Computed values

Hf2TaWSi2 in No. 11, superlattice with a 4 + 4 repeat by PET-OMat-S (machine-learned potential) -> V/N 17.2 Å³/atom